According to r2SCAN meta-GGA, the (110) surface of A15 Ti3Ir (space group Pm-3n) (ending in half a plane of Ti over Ti and Ir) has a WF of 3.34 eV.

At the r2SCAN meta-GGA level, Sc5TaC4(20-1) (space group C2/m) (terminated by Sc over 2 C) shows a WF of 2.46 eV.

According to r2SCAN meta-GGA, fluorite europous fluoride(110) (terminated by half a plane of EuF2 over EuF2) has a WF of 1.99 eV.

According to r2SCAN meta-GGA, Ti3Fe2Ga3(11-20) (space group P-62m) (terminated by 2 Ga over Ga) has a WF of 4.67 eV.

At the r2SCAN meta-GGA level, ScSn2(103) (space group I41/amd) (terminated by Sn over Sn, Sn and Sc) shows a WF of 4.34 eV.

At the r2SCAN meta-GGA level, TaW8Mo3(001) (space group C2/m) (terminated by TaW2 over W2Mo) shows a WF of 4.80 eV.

At the r2SCAN meta-GGA level, the (101) surface of Sr3FeRhO7 (space group I4mm) (ending in half a plane of Sr over O, Sr and O) shows a WF of 3.27 eV.

According to r2SCAN meta-GGA, ZrCr2(110) (space group I41/amd) (terminated by 2 Cr over Zr) has a WF of 4.04 eV.

At the r2SCAN meta-GGA level, ZrNi2(110) (space group Fd-3m) (terminated by half a plane of Ni over ZrNi) shows a WF of 3.99 eV.

According to r2SCAN meta-GGA, Hf3Zn3N(110) (space group Fd-3m) (terminated by Zn over N (out of ZnN), 2 Hf and Hf2Zn3N) has a WF of 4.22 eV.

According to r2SCAN meta-GGA, CaCu3O4(100) (space group Pm-3n) (terminated by half a plane of CaCu2 over CuO4) has a WF of 2.97 eV.

According to r2SCAN meta-GGA, the (20-1) surface of Gd2CoGe2 (space group C2/m) (ending in Gd over GdGe) has a WF of 2.66 eV.

At the r2SCAN meta-GGA level, HfZr2NiIr2Ga3(011) (space group Amm2) (terminated by half a plane of Ga over ZrNiGa, Ga, Ir and Hf) shows a WF of 4.29 eV.

According to r2SCAN meta-GGA, Pr6N3S4Br(101) (space group Pnma) (terminated by Pr over Pr2NS2Br) has a WF of 3.92 eV.

According to r2SCAN meta-GGA, the (10-10) surface of Ti3TaAl2 (space group P-3m1) (ending in TiAl over TiTa) has a WF of 3.93 eV.

At the r2SCAN meta-GGA level, the (001) surface of TiPd2 (space group I4/mmm) (ending in Pd over Ti) shows a WF of 4.60 eV.